crystal; symmetry; theory; volumetric mass density [g/cm^3]; average nearest-neighbour interatomic distance [angstrom]; a-axis length [angstrom]; lattice parameter b [angstrom]; lattice parameter c [angstrom]; β angle of the conventional unit cell [°]
Ta2Pt2S5Se3; Pm, #6; PBE+D3(BJ); 7.762; 2.449; 6.021; 3.463; 12.00; 100.6